Calculated properties

At the the RPA on the bulk modulus (on r2SCAN's orbitals) level, Hf<sub>3</sub>OZn in Pm-3m shows a bulk modulus in the random-phase approximation of 146.3 GPa. At the the RPA on the bulk modulus (on r2SCAN's orbitals) level, GeSe<sub>2</sub>Sr in Pmc2<sub>1</sub> shows a bulk modulus in the random-phase approximation of 44 GPa. According to the RPA on the bulk modulus (on r2SCAN's orbitals), MoPd<sub>8</sub> in I4/mmm has a bulk modulus in the random-phase approximation of 206 GPa. According to the RPA on the bulk modulus (on r2SCAN's orbitals), ZrNiAl-type RuScSi has a bulk modulus in the random-phase approximation of 167 GPa. According to the RPA on the bulk modulus (on r2SCAN's orbitals), Bi<sub>2</sub>S<sub>6</sub>Ta<sub>3</sub> in P6<sub>3</sub>/mcm has a bulk modulus in the random-phase approximation of 79.4 GPa. According to the RPA on the bulk modulus (on r2SCAN's orbitals), orthorhombic PtSi in Pnma has a bulk modulus in the random-phase approximation of 194 GPa. According to the RPA on the bulk modulus (on r2SCAN's orbitals), Al<sub>3</sub>Ni<sub>4</sub>Zn in Pmmm has a bulk modulus in the random-phase approximation of 149.3 GPa. According to the RPA on the bulk modulus (on r2SCAN's orbitals), Y3InN2 in P63/mmc has a bulk modulus in the random-phase approximation of 108 GPa.